Computed values

DFT (r2SCAN) predicts that Y3Pt3Al (Cmcm) has a width of hyperbolic range of 0.00 eV and a mean interband ε2 from 800 to 2500 nm of 45. DFT (r2SCAN) gives Mg15Sb (P-6m2) a width of hyperbolic range of 0.00 eV and a mean interband ε2 from 800 to 2500 nm of 83.